+0.4% strained Ni(tetrazine)[Pt(CN)4] | r2SCAN-D4 | SO2 binding energy (BE): 67.4 kJ/mol | CO2 binding energy (BE): 37.8 kJ/mol | D_f: 3.8 Å | void fraction: 52.4 %